Simulation summary

- Et2O adsorbed on α-cristobalite SiO2(101) with 4.9 single silanols per nm², molecular adsorption, coverage 0.61 nm⁻²: RPBE-D3//r²SCAN+rVV10 (remark: the same calculation in r2SCAN+rVV10 missed its lab check) E_ad (negative values indicate attraction to the surface) -0.72 eV
- HCN bound to hydroxylated α-Al2O3(0001), areal density of bridging OH 15.3/nm², molecular adsorption, coverage 0.73 nm⁻²: ωB97M-V//r²SCAN+rVV10 (remark: not checked against measurements) E_ad (negative values indicate attraction to the surface) -0.41 eV